Computed values

| Compound | Symmetry | System | Theory | Result |
|---|---|---|---|---|
| In2TeBr | R-3m | - | r²SCAN | crystallographic density D_x 5.57 g cm⁻³; decomposition energy (negative if stable) 154 meV atom⁻¹; crystal binding energy relative to isolated atoms 2.57 eV per atom; N(E_F) 0.51 per eV per atom |
| Ga5ReMoGe | Cmmm | - | r²SCAN | crystallographic density D_x 7.77 g cm⁻³; decomposition energy (negative if stable) 91 meV atom⁻¹; crystal binding energy relative to isolated atoms 3.97 eV per atom; N(E_F) 0.44 per eV per atom |
| Ni2YKTe4 | P4mm | - | r²SCAN+rVV10 | solar absorption efficiency of a flat surface 45 %; quasi-static Q_LSPR (−ε_1/ε_2) at 633 nm 0.60; reflectance R at λ = 633 nm 58 % |
| K2Li2TiSe4 | Ibam | - | r²SCAN | crystallographic density D_x 3.20 g cm⁻³; decomposition energy (negative if stable) -18 meV atom⁻¹; crystal binding energy relative to isolated atoms 3.65 eV per atom |
| InAlTeO6 | R3 | - | HSE | total magnetic moment per atom 0.00 Bohr magnetons per atom |
| BaRaN2H2 | I4_1md | - | r²SCAN | crystallographic density D_x 5.94 g cm⁻³; decomposition energy (negative if stable) 3 meV atom⁻¹; crystal binding energy relative to isolated atoms 3.63 eV per atom |
| Rb2TeO4 | Fd-3m | - | r²SCAN | crystallographic density D_x 4.28 g cm⁻³; decomposition energy (negative if stable) 60 meV atom⁻¹; crystal binding energy relative to isolated atoms 3.62 eV per atom |
| GaCoNd2O6 | R-3 | no spin | r²SCAN+U | shear modulus G 92 GPa; Young modulus 240 GPa |